HSE run on CaMg6Y2 [#162], neutral vacant Ca site, 54-atom cell, from the pure elements (remark: doubtful: it includes the strain energy of another functional's geometry) finished: formation energy = 1.2 eV
HSEsol run on TiRhP [#157], neutral Rh antisite on the Ti site, 27-atom cell finished: density of states within about 0.4 eV of the Fermi level = 0.410 states/eV per atom
GGA-PBEsol run on Mo4Cr9 [#166] finished: formation energy = 0.1 eV per atom
GW (G0W0@r2SCAN) run on rock-salt KBr, Na replacing K, 1 in 16 finished: calculated widest gap near the Fermi level = 6.906 eV, calculated gap between filled and empty levels = 6.906 eV [measured: undoped KBr (Fm-3m): band gap 7.5 eV]
rev-vdW-DF2 run on HfPdAs [#189], (10-10) surface plane, 11.5 Å film finished: calculated band gap = 0.0 eV
rVV10 run on Li2TeCl6 [P-31m] finished: bulk modulus = 18 GPa
r²SCAN run on ScZrSnC [#187], (11-20) surface plane, 5.0 Å film finished: density of states within about 0.2 eV of the Fermi level = 0.667 states/eV per atom
HSE run on Y6RhZn5 [#12], Ga replacing Zn (next to 8 Y and 6 Zn), 1 in 15 finished: substitution energy = -0.7 eV